Simulation summary

formula, case, method, remark, result
reaction Ir(Cp)* → Ir* + (Cp)* on Ir(111) precovered with 3.9 N per nm², supercell area of 1.03 nm², harmonic transition-state theory on rev-vdW-DF2, this method missed its lab check on clean surfaces' barriers; DFT didn't follow the whole path, "log10 of the forward rate constant in s⁻¹ at 200 °C -5.2; log10 of the forward rate constant in s⁻¹ at 300 °C -2.3; log10 of the forward rate constant in s⁻¹ at 400 °C -0.2; log10 of the reverse rate constant in s⁻¹ at 300 °C, per site at unit coverages 9.8"
decomposition of surface-bound (CH3)3CNH2 to surface-bound CH3C(CH2)(CH3)NH2 and H on Rh(111) with 3.0 coadsorbed CH2CHCH2 per nm², supercell area of 1.01 nm², harmonic transition-state theory on RPBE//rev-vdW-DF2, "the layer rearranges into a higher form than its reference, and a lower one may exist; may be too fast, as any rise to the separated fragments isn't counted; the reactant is unbound in this method, so this means little", log10 of the forward rate constant in s⁻¹ at 200 °C -0.8; log10 of the forward rate constant in s⁻¹ at 300 °C 1.5; log10 of the forward rate constant in s⁻¹ at 400 °C 3.2
reaction CH2C(C)C(CH3)CO* + O* → CHC(C)C(CH3)CO* + OH* on the Ru(10-15) surface, -, harmonic transition-state theory on optB88-vdW//rev-vdW-DF2, "the same calculation in rev-vdW-DF2 missed its lab check on barriers; the barrier may be far too high, as the path may not begin at the reactant's lowest pose", "log10(kf/s⁻¹) at 200 °C, per site at unit coverages -6.6; log10(kf/s⁻¹) at 300 °C, per site at unit coverages -3.2; log10(kf/s⁻¹) at 400 °C, per site at unit coverages -0.7; log10 of the reverse rate constant in s⁻¹ at 300 °C, per site at unit coverages -0.1"